Simulation summary

| formula | case | theory | remark | result |
|---|---|---|---|---|
| clean W(110) | (cyclopentadienyl)tris(dimethylamido)zirconium adsorbed on a full inhibitor layer of (dimethylamino)trimethylsilane (bound by SiMe3(NMe2) → SiC5H14N* + ½ H2; 2.0 per nm²), 1.48 nm² cell, gas at 10 Pa | transition-state theory on rev-vdW-DF2//r2SCAN+rVV10 | not checked against measurements; with estimated vibrations | log10 of the equilibrium fractional coverage by the intact molecule, ignoring reactions (250 °C) -9.5 |
| clean Cu(111) | reaction C3H7O* → C3H6O + H* at a full inhibitor layer of isopropanol (bound by iPrOH → C3H7O* + ½ H2; 3.4 per nm²), 1.48 nm² cell | transition-state theory on rev-vdW-DF2//r2SCAN+rVV10 | r2SCAN+rVV10 missed its lab check on layers' densities and losses | log10 of the net rate per site in s⁻¹, ignoring competing reactions (150 °C) 2.4; log10 of the net rate per site in s⁻¹, ignoring competing reactions (250 °C) 4.5; log10 of the net rate per site in s⁻¹, ignoring competing reactions (350 °C) 6.0; log10 of the net rate per site in s⁻¹, ignoring competing reactions (450 °C) 7.1 |
| clean TiN (100) facet | reaction ZrCl4 → ZrCl3* + Cl* at a full inhibitor layer of aniline (bound by aniline → C6H6N* + ½ H2; 4.5 per nm²), 1.78 nm² cell | r2SCAN+rVV10 | other bonds change too; the inhibitors move aside, over an unknown barrier | reacting Zr-Cl distance at the transition state 3.50 Å; reacting Zr-Ti distance at the transition state 3.41 Å; reacting Cl-Ti distance at the transition state 2.67 Å |
| clean Ru(0001) | (1,3-cyclohexadiene)(methylcyclopentadienyl)iridium adsorbed, 1.01 nm² cell | r2SCAN+rVV10 | crowded by its periodic images; the adsorbed molecule has a nearly broken bond | shortest distance from the molecule's Ir to the surface's Ru 2.46 Å; shortest distance from the molecule's C to the surface's Ru 2.14 Å; elongation of the molecule's most stretched Ir-C bond on adsorption 65 %; net Bader charge of the adsorbed molecule -0.85 e |
| amorphous HfO2 surface bearing 6.7 OH groups per nm² | reaction [C7H5O2]* + HfCl4 → Cl* + [C7H5O2]HfCl3* at a full inhibitor layer of benzoic acid (bound by PhCOOH + OH* → C7H5O2* + H2O; 5.0 per nm²), less one molecule per cell,, 1.19 nm² cell, gas at 10 Pa | transition-state theory on r2SCAN+rVV10 | not checked against measurements; an unconfirmed saddle; in the adsorbed product the ligand only bridges to the surface; one patch of a glass that a learned potential made; other bonds change too; the product can fall back, so it assumes a further step that takes 1 s; with estimated vibrations | log10 of the net rate per site in s⁻¹, ignoring competing reactions (150 °C) -10.3; log10 of the net rate per site in s⁻¹, ignoring competing reactions (250 °C) -10.9; log10 of the net rate per site in s⁻¹, ignoring competing reactions (350 °C) -11.3 |
| methylated amorphous SiO2 (a model of SiOCH), with 2.8 Si-CH3 and 1.4 OH per nm², carrying the product of O-H* + CoCp(CO)2 → O-Co(CO)2* + CpH | reaction Co(CO)2* + H2 → CoH(CO)2* + H* (with that H on an atom that held the fragment), 1.45 nm² cell, gas at 10 Pa | transition-state theory on ωB97M-V//r2SCAN+rVV10 | not checked against measurements; one patch of a glass that a learned potential made; the slab may have a lower form; with estimated vibrations | log10 of the rate constant of the reaction from the adsorbed state in s⁻¹ (250 °C) 7.7 |
| hydroxylated w-ZnO(0001) with 5.6 bridging OH nm⁻² | reaction C4H9S* → C4H8 + SH* at a full inhibitor layer of butanethiol (bound by BuSH + OH* → C4H9S* + H2O; 5.5 per nm²), 1.44 nm² cell | transition-state theory on rev-vdW-DF2//r2SCAN+rVV10 | r2SCAN+rVV10 missed its lab check on layers' densities and losses; the polar slab has an unscreened field | Arrhenius activation energy of the forward reaction (250 °C) 2.57 eV; log10 of the rate constant of the forward reaction in s⁻¹ (250 °C) -10.7; log10 of the reverse rate constant in s⁻¹ (250 °C) -5.0 |
| clean Mo(110) | reaction [C8H17O3P]H* + MoCl5 → [C8H17O3P]MoCl4* + HCl at a full inhibitor layer of octylphosphonic acid (bound by OctPO3H2 → PC8H18O3* + ½ H2; 5.9 per nm²), 1.54 nm² cell | r2SCAN+rVV10 | not checked against measurements; from a constrained structure, not a true saddle | transition-state energy (relative to the separated reactants) 6.51 eV |
| amorphous Al2O3 surface bearing 7.2 OH groups per nm² | HfCl4 adsorbed on a full inhibitor layer of bis(dimethylamino)dimethylsilane (bound by SiMe2(NMe2)2 + H* → SiC4H12N* + C2H7N; 1.8 per nm²), 1.11 nm² cell | transition-state theory on HSE06-D3(BJ)//r2SCAN+rVV10 | not checked against measurements; one patch of a glass that a learned potential made; the slab has a lower form; with estimated vibrations | log10 of the rate constant of molecular desorption in s⁻¹ (150 °C) -1.2; log10 of the rate constant of molecular desorption in s⁻¹ (250 °C) 2.3; log10 of the rate constant of molecular desorption in s⁻¹ (350 °C) 4.7 |